Calculated properties

[r2SCAN] RbY2Sc2Hf2B10O2 (P-6m2): total magnetic moment per atom = 0.00 Bohr magnetons per atom